Crystal, Symmetry, Case, Functional, Remark, Result
AgCoZnGa, "F4̄3m, No. 216", -, GGA-PBEsol, -, volume 13.4 Å³ per atom
In2Al3Sb4As, R3m, -, PET-OMAD-S (machine-learned potential), -, shear modulus (Hill average) 25.07 GPa; Young's modulus (Hill average) 64.21 GPa; elastic constant C11 87.64 GPa; elastic constant C12 30.88 GPa; elastic constant C13 27.36 GPa; elastic constant C33 92.24 GPa
Ag2CrInO4, C2/m, -, HSE, not the ground state, largest spin moment on one atom 2.680 μB
RbAlSbH, P3m1, -, r²SCAN, without LO-TO splitting, highest zone-center phonon 1637 cm⁻¹
AgIn3As2Te2, P-4m2, -, PET-OMat-S (machine-learned potential), -, bulk modulus 41 GPa
Ta₂ZrTiN₄, "Cmmm, No. 65", -, GGA-PBEsol, "doubtful: the k-mesh, or the interpolation on it, may be too coarse", density of states within about 0.2 eV of the Fermi level 0.377 states/eV per atom
TiAuCuZn, "F4̄3m, No. 216", -, r²SCAN+SOC, -, density of states within about 0.2 eV of the Fermi level 0.451 states/eV per atom; mean Fermi velocity 3.899 10⁵ m/s
PtNiGe2, Pmc21, -, r²SCAN, -, density 11.15 g/cm³; mean distance to the nearest neighbour 2.397 Å; lattice constant a 3.570 Å; lattice constant b 6.026 Å; lattice constant c 5.523 Å; mean distance from the Pt site to its 10 nearest neighbours 2.709 Å
RbKO₂, "C2/c, No. 15", -, GGA-PBEsol, -, volume 20.1 Å³ per atom
YGa₄BN₆, "P3m1, No. 156", -, r²SCAN, -, formation energy -0.58 eV per atom
Ca6Te2Se3, C2/m, -, GGA-PBEsol, -, volume 29.3 Å³ per atom
Cu2Ga2O5, R3m, -, PBEsol+SOC, -, calculated band gap 0.00 eV
GdHBr2, P63/mmc, on the lattice of ErHBr2, rVV10, -, lowest optical phonon at the zone centre (negative if imaginary) 21.70 cm⁻¹
IrNiCu, "I4mm, No. 107", under 5 GPa, MS0, -, volume 11.6 Å³ per atom
Y₄FeRuNi₂, "I4/mmm, No. 139", -, r²SCAN, -, volume 19.1 Å³ per atom
ZrV₂Ru₃, "P4/mmm, No. 123", -, GGA-PBEsol, -, phonon-limited resistivity at 300 K 43.5 μΩ cm
PbSn₅Se₆, "C2/m, No. 12", sheared by +1.2% between the [001] and [010] axes, PET-OMat-S (machine-learned potential), without LO-TO splitting, highest zone-center phonon 134 cm⁻¹
Ag₂AlGaO₄, "P3̄m1, No. 164", "m/n superlattice, m = 1, n = 1", r²SCAN, -, formation energy -1.83 eV per atom
In₄S₄TeSe, "Imm2, No. 44", -, mTASK, -, electron effective mass 0.42 electron masses
BeCu2SiTe4, I-42m, -, PET-OMAD-S (machine-learned potential), -, bulk modulus 59 GPa
Sc₂ZrZn, "P4/mmm, No. 123", -, WC, "doubtful: the average over energy may be far from the value at the Fermi level itself, and can even change the other way", density of states within about 0.2 eV of the Fermi level 1.012 states/eV per atom
HfSeH₂, "R3m, No. 160", -, GGA-PBEsol, -, shear modulus (Hill average) 76.63 GPa; Young's modulus (Hill average) 188.2 GPa; elastic constant C11 244.5 GPa; elastic constant C12 66.98 GPa; elastic constant C13 39.16 GPa; elastic constant C33 258.9 GPa
SrHgSi, "P6₃/mmc, No. 194", +2.4% uniaxial deformation along [0001], HSE, -, calculated band gap 0.00 eV
Cs₃Au₂I, "P4/mmm, No. 123", -, GGA-PBEsol, -, volume 39.6 Å³ per atom